Simulation summary

- fluorite calcium fluoride, Cl on the F site (Cl$_{\mathrm{F}}$): HSE06 hybrid DFT nearest-neighbour distance d$_{NN}$ of Cl (neighbour: F), charge +4 1.68 Å, magnitude of the Cl displacement from its lattice site for defect charge +4 1.81 Å, nearest-neighbour distance d$_{NN}$ of Cl (neighbour: F), charge +2 1.83 Å, magnitude of the Cl displacement from its lattice site for defect charge +2 0.04 Å
- rutile magnesium fluoride, Cl interstitial (Cl$_{\mathrm{i}}$): r2SCAN meta-GGA nearest-neighbour distance d$_{NN}$ of Cl (neighbour: F), charge +1 1.80 Å